Computed values

| compound | space group | method | result |
|---|---|---|---|
| BaRhPdSi2 | I-4m2, no. 119 | r2SCAN | mean Bader basin volume V_Bader of Ba 26.7 Å^3; mean Bader basin volume V_Bader of Rh 21.0 Å^3; mean Bader basin volume V_Bader of Pd 20.2 Å^3; mean Bader basin volume V_Bader of Si 19.1 Å^3 |
| Nb4V2In3C3 | C2/c, no. 15 | r2SCAN | minimum V–C interatomic distance 2.05 angstrom; minimum Nb–C interatomic distance 2.16 angstrom; minimum Nb–In interatomic distance 2.99 angstrom |
| Cu2PtAl | I-4m2, no. 119 | r2SCAN | 3d-projected local density of states at the Fermi level per eV per copper atom 0.12; 5d-projected local density of states at the Fermi level per eV per platinum atom 0.24; 3p-projected local density of states at the Fermi level per eV per aluminum atom 0.41 |
| Ag14Mn2Te9 | P-1, no. 2 | r2SCAN+rVV10 | convex hull distance ΔE_hull 51 meV per atom; cohesive energy 3.06 eV per atom; calculated density 7.31 g/cc; formation enthalpy with spin-orbit coupling -0.101 eV per atom |
| Cs2TiBr4 | I4/mmm, no. 139 | r2SCAN+U+rVV10 | mean Bader basin volume V_Bader of Cs 39.0 Å^3; mean Bader basin volume V_Bader of Ti 12.7 Å^3; mean Bader basin volume V_Bader of Br 39.2 Å^3 |
| Cs2InPu3O12 | R-3m, no. 166 | r2SCAN | conduction-band effective mass 2.70 m0 |
| EuPd2Pt3 | P6/mmm, no. 191 | r2SCAN | formation energy -0.61 eV per atom |
| orthorhombic CuSe | - | r2SCAN | reflectance (λ = 450 nm) 23 %; reflectance (λ = 550 nm) 34 %; reflectance (λ = 633 nm) 26 %; reflectance (λ = 650 nm) 25 % |
| TlPb2InCl8 | P2/m, no. 10 | r2SCAN+rVV10 | electron effective mass along a direction 4° from [101] 0.39 m0; electron effective mass along a direction 6° from [10−1] 1.2 m0; electron effective mass along the b axis 11 m0 |
| UTeBr | Pmmn, no. 59 | r2SCAN+rVV10 | electron effective mass along a 1.2 m0; electron effective mass along the b axis 1.3 m0; electron effective mass m_e* along the c direction 1.7 m0 |
| NiCu4Al5 | C2/m, no. 12 | r2SCAN | cell volume per atom 13.4 Å^3/atom |
| Sc3AgN | Pm-3m, no. 221 | r2SCAN | magnetic moment 0.23 μ_B/atom |
| C9H13NO4 | Cc | r2SCAN+rVV10 | minimum H–O interatomic distance 1.00 angstrom; minimum H–N interatomic distance 1.02 angstrom; minimum C–H interatomic distance 1.08 angstrom; minimum C–O interatomic distance 1.27 angstrom; nearest-neighbour spacing d(C–C) 1.38 angstrom |
| LaZn2Sn2 | I4/mmm, no. 139 | r2SCAN | 5d-projected local density of states at the Fermi level per eV per lanthanum atom 0.32; 4f-projected local density of states at the Fermi level per eV per lanthanum atom 0.12; 3d-projected local density of states at the Fermi level per eV per zinc atom 0.006; 5s-projected local density of states at the Fermi level per eV per tin atom 0.059; 5p-projected local density of states at the Fermi level per eV per tin atom 0.24 |
| TlNbCl6 | C2/c | r2SCAN+rVV10 | formation energy -1.53 eV per atom |
| La2CuMnO6 | C2/m, no. 12 | r2SCAN+U | second-order elastic constant C11 232 GPa; second-order elastic constant C12 104 GPa; second-order elastic constant C13 117 GPa; second-order elastic constant C22 310 GPa; second-order elastic constant C23 113 GPa; second-order elastic constant C33 264 GPa |